Computed values

Pt(001) on Sr-ended SrZrO3(010) (orthorhombic perovskite structure)
functional: r²SCAN+rVV10
remark: this method failed a lab check: a work of adhesion's change between two substrates
work of separation: 1.50 J/m2
min(W_sep, 2γ_metal): 1.50 J/m2
θ_c: 114 deg

tetragonal ZnCN2 (110) on top of hexagonal WS2 (0001)
functional: r²SCAN+rVV10
work of separation: 0.294 J/m2
minimum distance across the interface d_min: 3.06 Å
interfacial dipole shift: 0.0992 eV

tetragonal PrOI (001) on top of wurtz-kesterite Ag2ZnSiS4 (010)
functional: r²SCAN+rVV10
work of separation: 0.232 J/m2
minimum distance across the interface d_min: 3.63 Å
interfacial dipole shift: -0.140 eV

trigonal MgCl2 (0001) on top of tetragonal AgAlSe2 (103)
functional: r²SCAN+rVV10
work of separation: 0.149 J/m2
minimum distance across the interface d_min: 3.39 Å
interfacial dipole shift: -0.0912 eV

rhombohedral NaBiO3 (0001) on top of hexagonal WSe2 (0001)
functional: r²SCAN+rVV10
work of separation: 0.340 J/m2
minimum distance across the interface d_min: 3.10 Å
interfacial dipole shift: -0.352 eV

fcc Cu (100) on top of cubic SiGe (110)
functional: r²SCAN+rVV10
remark: this method failed a lab check: work of separation
work of separation: 2.48 J/m2

hexagonal PbI2 (0001) [4H polytype] on top of trigonal La2O2S (0001)
functional: r²SCAN+rVV10
work of separation: 0.240 J/m2
minimum distance across the interface d_min: 3.33 Å
interfacial dipole shift: 0.0617 eV

trigonal MgBr2 (0001) on top of rhombohedral LiRhO2 (0001)
functional: r²SCAN+rVV10
work of separation: 0.260 J/m2
minimum distance across the interface d_min: 2.65 Å
interfacial dipole shift: 0.129 eV